compound	symmetry	system	functional	remark	result
beta-Si3N4	P63/m	Si vacancy next to interstitial H, net spin 0 μB at charge -1 and 1 μB at charge -2, in a metastable form at charge -1	HSE06 hybrid DFT	a lower electronic state was found; one charge is never the lowest (negative U); such values missed their lab check	FWHM at 0 K of the luminescence from electron capture by a centre of charge -1 0.47 eV
(0001)-oriented SiC (4H polytype) with one OH bonded to each uppermost silicon atom	-	band of the bend of OH bonded to Si (mixed with the Si-O stretch of OH bonded to Si; the lower in wavenumber of 2 such; one mode per cell) at the reacting site after the step O-H* + SiMe3(NMe2) → O-SiMe3* + HNMe2, 1.0 nm² cell	r2SCAN+rVV10	an idealized termination; the product may have lower forms	band composition (share of the assigned motion) 61 %
zinc blende BeO with Mg on 16.7% of the cation sites	-	stress-free, one quasi-random Be40Mg8O48 cell	r2SCAN+rVV10	-	CN_eff(Be) 4.0; mean Be bond length 1.661 Å; CN_eff(Mg) 4.0; mean Mg bond length 1.893 Å; CN_eff(O) 3.7; mean O bond length 1.676 Å
amorphous Ga-Zn oxide (Ga:Zn = 1:2)	-	O atom (bonded to 1 Ga and 3 Zn; 3.31 Å from the defect) at interstitial H (charge -1; as a hydroxyl; nearest metals Zn at 2.3 Å, Zn at 2.4 Å, Zn at 2.4 Å, Zn at 2.7 Å and Ga at 2.9 Å)	HSE06 on r2SCAN geometries	such values missed their lab check; a learned potential made the glass; it may ionize in a larger cell; metals trap two of the electrons, and in HSE06 such forms are almost never as stable as charge +1; includes a lasting rearrangement of the glass	¹⁷O quadrupole coupling constant (C_Q) -1.41 MHz